First-principles data

Calculations on an O atom (neighbours Zn at 1.96 Å (which has 3 O), In at 2.10 Å (6 O), Zn at 2.10 Å (5 O), In at 2.21 Å (5 O); 3.01 Å from the defect) at an O vacancy (charge +1; the missing O was bonded to 2 In and 2 Zn; nearest metals Zn at 1.7 Å, In at 2.1 Å, In at 2.2 Å, Zn at 2.9 Å and Zn at 3.4 Å) in amorphous In-Ga-Zn-O (In:Ga:Zn = 5:1:3) with r2SCAN meta-GGA (remark: not checked against measurements; a learned potential made the glass; the structure isn't a minimum in HSE06; it may ionize in a larger cell; this form is never the stable one in HSE06) yield a Fermi contact coupling A_iso of ¹⁷O of -40.5 MHz, a smallest-magnitude ¹⁷O A-tensor principal component of -32.9 MHz, a ¹⁷O hyperfine principal value (intermediate in magnitude) of -33.2 MHz and a principal value of A(¹⁷O) with the largest magnitude of -55.3 MHz.

With rev-vdW-DF2, we obtain for the reaction Mo(C6H6)2* → Mo(cyclo[CCHCHCHCHCH])(C6H6)* + H* on Mo(110) precovered with 4.6 NH per nm² (in-plane cell area 1.75 nm²) (remark: this method missed its lab check on clean surfaces' barriers) a reaction barrier measured from the adsorbed reactant of 0.89 eV and a ΔEa,app (covered − clean), with gas-phase reference states of 0.79 eV.

With ωB97M-V//PBE0-D3(BJ), we obtain for the gas-phase reaction SiH3(NEt2) + NH3 → SiH2(NH2)(NEt2) + H2 a ΔH_rxn at 298 K of -55.9 kJ mol⁻¹, a reaction free energy at 298 K and 1 bar of -46 kJ mol⁻¹, a reaction free energy at 500 K and 1 bar of -40 kJ mol⁻¹ and a reaction free energy at 700 K and 1 bar of -35 kJ mol⁻¹.

With HSE06 + Boltzmann transport with a constant mean free path, we obtain for antiperovskite La3AlC (r2SCAN-relaxed structure) (remark: the same calculation in r2SCAN missed its lab check) an apparent Hall density at T = 295 K based on the magnitude of the average RH of 4.09 ×10²² cm⁻³ and a μH/λ at 295 K (mean free path λ in nm) of 0.369 cm² V⁻¹ s⁻¹.

Calculations on an O atom (bonded to 1 H at 0.97 Å, 1 Al at 1.80 Å and 1 Zn at 2.01 Å; bonded to the added H; 0.1 Å into the amorphous InGaZn4O7 from the interface) at C on O's site with added H (charge 0; spin moment 1 μB; 1.4 Å into the amorphous InGaZn4O7 from the interface) in a stack of amorphous Al2O3 on amorphous InGaZn4O7 with r2SCAN ΔSCF on HSE06 geometries (remark: atoms' shifts narrowly missed their lab check; one small model of the interface; the mean of any spin-split line; includes a wider rearrangement of the stack; a lower structure may be missing) yield a core-level shift (CLS) of O 1s from its mean binding energy inside the pristine (defect-free) amorphous InGaZn4O7 of 2.38 eV.

Calculations on MoO2Cl2 adsorbed on single-layer WS2 without a substrate (associative (non-dissociative) adsorption at 0.72 nm⁻²) with r2SCAN+rVV10 (remark: not checked against measurements) yield an adsorption energy E_ads (negative = exothermic) of -0.41 eV.

With r2SCAN+rVV10, we obtain for a C atom (bonded to 3 H and Al; one of 2 alike) of intact adsorbed AlMe2Cl on low-cristobalite SiO2(101) with surface Si–CH3 species at an areal density of 4.9 nm⁻² (adsorption density 0.61 nm⁻²) a C–H bond length of 1.09 Å, a C–Al bond length of 1.96 Å and a vertical offset Δz from the highest non-H atom of the pre-adsorption surface of 1.1 Å.

Calculations on the Ga–Pd pair (neutral atoms, isolated) (lowest-energy spin-unrestricted solution found) with scalar-relativistic r2SCAN yield a number of spin-up minus spin-down electrons with the atoms 0.7 Å apart of 1, a number of spin-up minus spin-down electrons with the atoms 0.8 Å apart of 1, a number of spin-up minus spin-down electrons with the atoms 0.9 Å apart of 3, a number of spin-up minus spin-down electrons with the atoms 1 Å apart of 3, a number of spin-up minus spin-down electrons with the atoms 1.1 Å apart of 1 and a number of spin-up minus spin-down electrons with the atoms 1.2 Å apart of 1.

With PBE0-D3(BJ) on r2SCAN+rVV10 geometries, we obtain for one Cl2 molecule in Si4O5N2 in the amorphous state (energetically preferred site in one glass model, centered 2.42 Å from the nearest atom of the unperturbed network, closest approach Cl–O at 2.84 Å) (remark: not checked against measurements; a learned potential made the glass; for the intact gas, which may also react with the glass) an E_sol (vs. free gas, < 0 if bound) of -0.12 eV.

With optB88-vdW//r2SCAN+rVV10, we obtain for the reaction [C5H6O2]H* + AlMe2(OiPr) → [C5H6O2]AlMe(OiPr)* + CH4 (AlMe2(OiPr) = isopropoxodimethylaluminium) at a full inhibitor layer of acetylacetone (enol) (bound by Hacac → C5H7O2* + ½ H2; 2.5 per nm²) on bare Ru(0001) (1.57 nm² cell) (remark: not checked against measurements) a TS energy relative to separated reactants of -0.19 eV, an activation energy from the adsorbed state of 1.26 eV, a final-state energy with products adsorbed, relative to reactants at infinite separation of -3.12 eV and a net reaction energy with reactants and products at infinite separation of -2.76 eV.

With optB88-vdW on rev-vdW-DF2 geometries, we obtain for an ordered monolayer of the amine C10H6F17N (R-NH2 → RNH2*, R = 1H,1H,2H,2H-perfluorodecyl) on bare W(110) (remark: not checked against measurements; a small difference, which magnifies errors) a differential reaction energy per molecule from 2.36 to 2.83 molecules/nm² (negative = favorable) of -3.0 eV and a differential reaction energy per molecule from 2.83 to 3.54 molecules/nm² (negative = favorable) of -1.8 eV.

Calculations on the Ti–W pair (neutral atoms, isolated) (lowest electronic state found, relative to the separated-atom limit) with scalar-relativistic r2SCAN (remark: not checked against measurements) yield an interaction energy at a separation of 0.3 Å of 9128.8 eV, an interaction energy at a separation of 0.35 Å of 6088.3 eV, an interaction energy at a separation of 0.4 Å of 4156.1 eV, an interaction energy at a separation of 0.45 Å of 2897.4 eV, an interaction energy at a separation of 0.5 Å of 2071.9 eV and an interaction energy at a separation of 0.6 Å of 1129.2 eV.

Calculations on antisite Si on the Mo sublattice in C11b MoSi2 with DFT (PBEsol) (remark: it may have changed its form; not checked against measurements) yield an E_f(ε) − E_f(0) for biaxial strain ε = -2% in the (001) plane of 214 meV.

Calculations on Rh (No. 225) (under uniaxial tension along [111], all other stress components relaxed) with r2SCAN meta-GGA (remark: run without spin, though a magnetic state lies lower at the highest stress; past the first instability in r2SCAN) yield a lateral strain normal to both the tensile axis and [1-10] at 25% elongation of -3.2 %.

With r2SCAN meta-GGA, we obtain for Pd on Ir's site at the intrinsic stacking fault on (111) in Ir (Fm-3m) a QTAIM charge of Pd in the site adjacent to the fault plane of 0.04 e, a dNN(Pd), site closest to fault plane of 2.737 Å, a Q_Bader(Pd), far from the fault of 0.05 e, a distance between Pd and its closest neighboring atom, far from the fault of 2.74 Å and a ΔV_rel at a site remote from the fault plane of 0.5 Å³.

Calculations on the gas-phase dissociative electron attachment e⁻ + BEtCl2 → BEtCl + Cl⁻ with ωB97M-V//ωB97X-D3(BJ) (remark: not checked against measurements) yield a 0 K thermochemical threshold energy of 1.73 eV.